triclinic TiMgO₃ in P1̄, neutral Ti vacancy, 30-atom cell, from the pure elements; r²SCAN; defect formation energy 15.82 eV
tetragonal Cu₃MgSr₂As₄ in P4̄m2; r²SCAN; density of states within about 0.4 eV of the Fermi level 0.151 states/eV per atom
tetragonal Pd₄PtFe₅ in P4/mmm; GGA-PBEsol; energy of formation -0.06 eV/atom
rhombohedral Zn₃RhCa₂ in R3̄m, neutral antisite Rh on the Ca sublattice, 24-atom cell, from the pure elements; HSE06 (remark: doubtful: it includes the strain energy of another functional's geometry); defect formation energy -0.28 eV
MnGaB in Cmmm, (110) surface, 11.1 Å film; r²SCAN; density of states within about 0.2 eV of the Fermi level 0.367 states/eV per atom; spin polarisation near the Fermi level -1.37 %; largest spin moment on one atom 2.882 μB
YbPt2 in Fd-3m, neutral Yb vacancy, 24-atom cell, Yb-rich; revTPSS (remark: doubtful: it includes the strain energy of another functional's geometry); defect formation energy 3.69 eV
tetragonal IrBaGe₃ in I4mm, Sb on the Ge site (4-fold site), 1 in 15; GGA-PBEsol; substitution energy 0.01 eV
Hf2ZrV2Se10 in C2/m, sheet, 1 layer; r2SCAN+rVV10; density of states within about 0.2 eV of the Fermi level 0.272 states/eV per atom; spin polarisation near the Fermi level 61.21 %; largest spin moment on one atom 1.454 μB
orthorhombic Cu₂BaS₂(001), 5.1 Å film; HSE06; calculated band gap 1.81 eV; vs experiment: bulk Cu2BaS2 (α, Pnma): band gap = 2.3 eV
hexagonal AlPdLu in P6̄2m; r²SCAN; volume 18.9 Å³/atom
Rb2PdF3Cl in Amm2, neutral Pd interstitial, 28-atom cell, from the pure elements; r²SCAN; defect formation energy 1.78 eV
orthorhombic Pd₂RhFe₃ in Cmmm; PBEsol+SOC; density of states within about 0.2 eV of the Fermi level 0.908 states/eV per atom; largest spin moment on one atom 2.900 μB; largest orbital moment on one atom, in size 0.070 μB
Nb3Au2 in I4/mmm, (110) surface, 9.5 Å film; HSE06; density of states within about 0.2 eV of the Fermi level 0.528 states/eV per atom
WMoRu5Ir in Amm2; HSE06; volume 13.8 Å³/atom
tetragonal AlCo₂Ti₃(110) in P4/mmm, 6.0 Å film; GGA-PBEsol; work function 4.18 eV
monoclinic AgNaRaSiS₄ in C2; HSE06; calculated band gap 3.09 eV
tetragonal Ag₈Au(100) in I4/mmm, 8.6 Å film; r²SCAN; surface energy 1.08 J/m2
orthorhombic AlV₂Ti₃ in Cmmm; r²SCAN; density of states within about 0.4 eV of the Fermi level 1.475 states/eV per atom; shear modulus (Hill average) 36.55 GPa; Young's modulus (Hill average) 100.5 GPa; Poisson's ratio (Hill average) 0.375; longitudinal speed of sound in a polycrystal 6.116 km/s; transverse speed of sound in a polycrystal 2.737 km/s
Rh2Cu2Zn3 in R-3m, Ru substituting for Rh, 25% Ru; HSE03; density of states within about 0.4 eV of the Fermi level 0.478 states/eV per atom
monoclinic In₂ScYN₄ in C2/m; r²SCAN; energy of formation -0.97 eV/atom
hexagonal CmCl₃(0001) in P6₃/m, 4.1 Å film; r²SCAN; electron affinity 4.20 eV
orthorhombic Ga₃Al₃Mn₂ in C222; GGA-PBEsol; volume 13.7 Å³/atom
ZrNi4In in F-43m, Au substituting for Ni, 1 in 16; GGA-PBEsol; substitution energy 0.48 eV
tetragonal GaCo₂Sc₃ in P4/mmm, Ni on the Co site, 1 in 8; GGA-PBEsol; lattice constant a 3.139 Å; lattice constant c 9.639 Å; mean distance from the doped site to its 8 nearest neighbours 2.697 Å; change in volume per atom 0.265 %